DFT results

With DFT (r2SCAN), we obtain for the C15b ZrNi5(111) surface (terminated by half a plane of Ni over Ni and Zr) a work function φ of 4.3 eV.